* monoclinic Ga$_{2}$O$_{3}$, Fe-for-Ga substitution next to an interstitial H atom, on Ga bonded to 6 O at 2.00 Å on average, magnetization 5 μB per cell at charge +1 and 4 μB per cell at charge 0, not the lowest-energy form at charge +1: HISS (remark: such barriers missed their lab check, and real ones can be far lower) classical capture barrier from the configuration-coordinate curves (electron capture at charge +1) 0.24 eV, Marcus capture barrier (electron capture at charge +1) 0.20 eV
* aqueous reaction NH2OH + H16Si10 (SMILES [SiH2]1[SiH]2[SiH2][SiH]3[SiH2][SiH]1[SiH2][SiH]([SiH2]2)[SiH2]3) → H19NOSi10 (SMILES NO[SiH2][SiH]1[SiH2][SiH]2[SiH2][SiH2][SiH2][SiH]([SiH2]1)[SiH2]2), non-ionized species at 1 mol·L⁻¹ in pure water, solvent not modeled explicitly: r2SCAN-D4/SMD//B3LYP-D4 (remark: checked against only a few measurements) Gibbs energy of reaction at 25 °C -16.1 kJ/mol
* aqueous conversion of [Zn(C7H4O3)(H2O)4] (octahedral, singlet, ligand bound by 1 carboxyl O and 1 phenolic O) to [Zn(C7H4O3)(H2O)3] (trigonal bipyramidal, singlet, ligand bound by 1 carboxyl O and 1 phenolic O), balanced by liquid water; ligand, in any protonation state: salicylate: LC-ωPBE-D3(BJ)/SMD//B3LYP-D4 with no outer waters (remark: not checked against measurements) standard Gibbs energy change at 25 °C -7.4 kJ/mol
* beta-Si$_{3}$N$_{4}$, interstitial Rh atom, charge +2, spin 1/2, about Ci symmetry, nucleus: Rh with 6 N at 2.29 to 2.49 Å, part of the defect and with the most spin: HSE net spin on the atom (in its Voronoi cell) 0.783 electrons, net s spin on the atom (in its PAW sphere) 0.004 electrons, net p spin on the atom (in its PAW sphere) -0.001 electrons, net d spin on the atom (in its PAW sphere) 0.758 electrons